First-principles data

Crystal  Space group  Case  Method  Remark  Result
zircon-type ZrSiO₄  -  silicon–oxygen divacancy (V_{Si}–V_{O}), spin-1/2 center with charge -1 and roughly C1 symmetry  DFT-HSE06  this charge is never the stable one  net spin on all the O atoms 1.00 electrons; net spin on all the Si atoms 0.01 electrons; net spin on all the Zr atoms -0.01 electrons
monoclinic zirconium dioxide  -  S-for-O substitution (S_{O}), net charge -1, electron spin 1/2, host O site with 3 bonds to Zr averaging 2.09 Å, symmetry close to C1  DD-PBE0 on HSE06 geometries  -  net spin on all the O atoms 0.28 electrons; net spin on all the S atoms 0.01 electrons; net spin on all the Zr atoms 0.71 electrons
rutile titanium dioxide  -  Ru-for-Ti substitution (Ru_{Ti}), +2 charge state, S = 1, near-C2 symmetry  DD-PBE0 on HSE06 geometries  -  net spin on all the O atoms 0.65 electrons; net spin on all the Ru atoms 1.30 electrons; net spin on all the Ti atoms 0.05 electrons
alpha-quartz SiO2  P3221  Sn on Si's site next to Zr on Si's site, charge +1, spin 1/2, about C1 symmetry  PBEsol on HSE06 geometries  -  net spin on all the O atoms 1.02 electrons; net spin on all the Si atoms 0.00 electrons; net spin on all the Sn atoms -0.01 electrons; net spin on all the Zr atoms -0.01 electrons
cubic yttria  Ia3̄  Si-for-Y substitution (Si_{Y}), net charge +2, electron spin 1/2, host Y site with 6 bonds to O averaging 2.28 Å, symmetry close to C1  r2SCAN on HSE06 geometries  -  net spin on all the O atoms 1.03 electrons; net spin on all the Si atoms 0.00 electrons; net spin on all the Y atoms -0.03 electrons